Calculated properties

Compound  Symmetry  System  Functional  Remark  Isotropic component of the aluminum-27 hyperfine interaction [MHz]  ²⁷Al dipolar hyperfine coupling b (A_∥ = a_iso + 2b) [MHz]
alpha-Al2O3  R-3c  N on O's site next to N on O's site, charge +2, spin 1, about C1 symmetry, nucleus: Al with 5 O at 1.79 to 1.98 Å and 1 N at 2.25 Å, 2.25 Å from the atom with the most spin  hybrid DFT (HSE06)  the isotropic part lacks core polarization  8.15  2.60